DFT results

Formula  Symmetry  Functional  Remark  Heat of formation [eV per atom]
AgHgAsO₄  I4̄, no. 82  PBEsol+D3  doubtful: it includes the strain energy of another functional's geometry  -0.7
Pb₄GeCSn₂  R3m, no. 160  r²SCAN+rVV10  doubtful: it includes the strain energy of another functional's geometry  0.6
Rb2Li2SSe  P4mm  DFT-PBEsol  -  -1.2
sodium aurate  Cmcm, no. 63  DFT-r2SCAN  -  -0.9
Rb₄AuICl₂  P2/m, no. 10  MACE-MPA-0 (machine-learned potential)  -  -1.5
La₂Y₃Ta₂O₁₂  C2/m, no. 12  DFT-r2SCAN  -  -3.6
TaW₂Si₆  C222, no. 21  MACE-MPA-0 (machine-learned potential)  -  -0.4
La₂Ni₈SiGe  Immm, no. 71  DFT-HSE06  -  -0.5
YRhAuCu  Pmmm, no. 47  optB88-vdW  -  -0.6
VWGe₂Si₂  C2/m, no. 12  DFT-PBEsol  -  -0.3
NbSiAs  P4/nmm, no. 129  PET-MAD-S 1.6 (machine-learned potential)  -  -0.6
B₂NP  R3m, no. 160  DFT-HSE06  -  -0.3
BaPdGa  P4/nmm, no. 129  DFT-r2SCAN  -  -0.6
WMo2S5Te  P3m1  DFT (LDA)  doubtful: it includes the strain energy of another functional's geometry  -0.9
Cs2K2Cd4As3P  Cm  PET-MAD-S 1.6 (machine-learned potential)  -  -0.5
SnPb3SSe3  R3m  DFT-r2SCAN  -  -0.6
SbClBr2  P1  HSE06+D3(BJ)  -  -0.9
Ti₄InAlC₂  P6̄m2, no. 187  PET-MAD-S 1.6 (machine-learned potential)  -  -0.8
Ag₃TlTiS₄  P4̄3m, no. 215  DFT-r2SCAN  -  -0.7
AuCu₂Zn  I4/mmm, no. 139  TM  -  -0.1
Cs₂Rb₂OBr₂  I4/mmm, no. 139  optB88-vdW  -  -2.0
Lu₂ScCo₃C₆  C2, no. 5  DFT-PBEsol  -  -0.4
BeSiBiSb  Cc, no. 9  AM05  -  0.2
BaSrTe₂  P4/mmm, no. 123  DFT-PBEsol  -  -1.7
TiZrTa₂N₄  Pmm2, no. 25  r²SCAN+rVV10  -  -1.6
Zn₂SnSiSb₂P₂  P1, no. 1  DFT-r2SCAN  -  -0.2
strontium zincate  R3̄m, no. 166  DFT-r2SCAN  -  -2.2
Zn₃HgS₃Se  Pm, no. 6  SevenNet-l3i5 (machine-learned potential)  -  -0.6
Pt₂CuGa  Pmmm, no. 47  DFT-PBEsol  -  -0.5
Sc₄TiVCo₆  C2/m, no. 12  DFT-r2SCAN  doubtful  -0.3
LiAs₃O₈  C2/m, no. 12  SevenNet-0 (machine-learned potential)  -  -1.3
HgPb₂Sn₂Te₅  Imm2, no. 44  DFT-r2SCAN  -  -0.3